Task: estimate the HSE06, on the structure from r²SCAN result for Gd3Al5O12 (space group Ia-3d).
Answer: electronic permittivity 3.39

Task: estimate the DFT-r2SCAN result for rhombohedral MgTeS3 (space group R3c).
Answer: electronic permittivity 9.90